Q: What does PBE0@PBE give for a sheet of Al3In2GaSe6?
A: The calculated electronic band gap is 3.44 eV.

Q: What does r²SCAN give for Ba3Al3SiGe2 (R32)?
A: The calculated electronic band gap is 0.00 eV.